Calculated properties

| formula | space group | functional | DOS near E_F (about ±0.2 eV) [states/eV per atom] |
|---|---|---|---|
| Ta₂N (ditantalum nitride) | P6₃/mmc | LAK | 0.481 |